First-principles data

Calculations on grain boundary diffusion of N along the Σ5 (310)[001] symmetric tilt grain boundary in fcc Rh with RPBE (remark: the same calculation in r2SCAN missed its lab check) yield an energy of interstitial N above the most favourable N configuration there of 0.00 eV.
With r2SCAN ΔSCF on r2SCAN+rVV10 geometries, we obtain for a Hf atom (in C7H12HfNO2; bonded to 2 O, N and 5 C, and to O of the surface) of the adsorbed product of the step O-Hf(C5H5)(NMe2)2* + H2O2 → O-Hf(C5H5)(NMe2)(OOH)* + HNMe2 (earlier: HfCp(NMe2)3 binds at O-H and loses NMe2 as HNMe2) on hydroxylated α-cristobalite SiO$_{2}$(101) (single silanols, 4.9 OH/nm²) (coverage 0.61 × 10¹⁴ cm⁻²) (remark: its lab check passed, but had no case like this; its calibration, in a metal, may not carry over; the product may have lower forms; less sure for a transition metal in a compound) a binding energy E$_{b}$ of the hafnium 4f7/2 level with respect to the vacuum level of the surface without adsorbates (calibrated to one measured line) of 21.42 eV.
Calculations on a (110) superlattice of rutile TiO2 and SnO2 (2 and 1 cation planes in turn, stress-free, space group P2/m, the ideal rutile cell's axes a ≤ b, single domain at 0 K and fixed strain) with r2SCAN+rVV10 with PBEsol's Born charges and ε∞ (remark: this method missed its lab check; the rutile cell can't hold a distortion that may lower it; undoped rutile TiO2 comes out much too soft) yield a smallest principal static dielectric constant ε$_{s}$,min of 24.7, a middle eigenvalue of ε$_{static}$ of 33.1 and a largest principal component of the total (electronic + ionic) static dielectric tensor of 376.
Calculations on an O atom (bonded to 2 In and 2 Zn; 3.26 Å from the defect) at interstitial H (charge +1; as a hydroxyl; nearest metals Zn at 2.3 Å, Zn at 2.5 Å, In at 2.5 Å, In at 2.7 Å and In at 2.9 Å) in amorphous In-Ga-Zn-O (In:Ga:Zn = 5:1:6) with DFT-r2SCAN (remark: such values missed their lab check; a learned potential made the glass) yield a C_Q (e²qQ/h) of ¹⁷O of -1.82 MHz and a quadrupolar asymmetry of 0.65.
Calculations on the gas-phase reaction AsH2(SMe) → AsH + MeSH with ωB97M-V//PBE0-D3(BJ) (remark: not checked against measurements) yield a ΔH$_{rxn}$ at 298 K of 166.3 kJ/mol, a ΔG (298 K, 1 bar) of 122 kJ/mol, a ΔG (500 K, 1 bar) of 92 kJ/mol and a ΔG (700 K, 1 bar) of 63 kJ/mol.
Calculations on the dissociative attachment process e + AlF$_{2}$I → I + AlF$_{2}$⁻ in the gas phase with ωB97M-V//ωB97X-D3(BJ) (remark: not checked against measurements) yield a thermodynamic threshold energy at 0 K of 1.38 eV.
Calculations on the reaction Ta(NMe2)5 → Ta(NMe2)4* + NMe2* (Ta(NMe2)5 = pentakis(dimethylamido)tantalum) at a full inhibitor layer of acetylacetone (enol) (bound by Hacac → C5H7O2* + ½ H2; 2.7 per nm²), less one molecule per cell, on bare Cu(111) (1.48 nm² cell, gas at 10 Pa) with transition-state theory on rev-vdW-DF2//r2SCAN+rVV10 (remark: not checked against measurements; an unconfirmed saddle; the inhibitors move aside, over an unknown barrier; with estimated vibrations) yield a common logarithm of the forward reaction rate coefficient (per second, from the adsorbed state) at 250 °C of -2.4.
With r2SCAN-D4//ωB97X-D3(BJ), we obtain for gaseous AlH3(OMe2) (name: (dimethyl ether)trihydridoaluminium) (remark: not checked against measurements; the ion is at best metastable) a vertical detachment energy (VDE) of the anion as a loosely bound fragment complex of 1.33 eV.